Calculated properties

Compound & Symmetry & Functional & Formation energy [eV per atom] & measured \\
\hline
CaGeRh & P4/nmm & r2SCAN & -0.82 & - \\
Y3Sc2Al3O12 & Ia-3d & r2SCAN & -3.71 & - \\
Al2N4Sc3 & R-3m & r2SCAN & -1.69 & - \\
Sr2LaGaO5 & Fmmm & r2SCAN & -2.98 & - \\
CoScSi2 & P63/mmc & r2SCAN & -0.73 & - \\
ScHfOs2 & Fm-3m & r2SCAN & -0.61 & - \\
Mg3BN3 & P63/mmc & PBE & -0.85 & - \\
SrLaInO4 & C2/m & r2SCAN & -2.82 & - \\
AlFeH6Na & F-43m & r2SCAN & 0.01 & - \\
MoO3Sc & R32 & r2SCAN+U & -2.92 & - \\
FeI2 & P-3m1 & r2SCAN+rVV10 & -0.31 & formation enthalpy -27 kcal/mol (298 K) \\
B2NaO6Ta & R-3 & HSE06 & -2.63 & - \\
CdF6RbSc & F-43m & r2SCAN & -3.40 & - \\
SrYMnFeO6 & P-1 & r2SCAN+U & -2.70 & - \\
ThCr2Si2-type As2BaPd2 & - & r2SCAN & -0.83 & - \\
(P3N3Br2Cl4)(Br2) & P1 & r2SCAN+D4 & -0.52 & - \\
FeS & C2 & r2SCAN+rVV10 & -0.47 & FeS (α, P-62c): formation enthalpy -95.06 kJ/mol (298.15 K) \\
Pb(OH)2 (plumbous hydroxide) & Cc & r2SCAN+rVV10 & -1.10 & Pb(OH)2 (phase not stated): formation enthalpy -515.9 kJ/mol, or -1.069 eV/atom (298 K) \\
HfOsSi & Pnma & r2SCAN & -0.90 & - \\
BTlZr & P63/mmc & r2SCAN & -0.51 & - \\
CrF2O4W & P1 & r2SCAN+U & -2.29 & - \\
Zr2PTe2 & R-3m & PBE & -1.14 & - \\
B3NO3 & R3m & PBE & -1.70 & - \\
F4K2OTc & P4/mmm & r2SCAN & -2.61 & - \\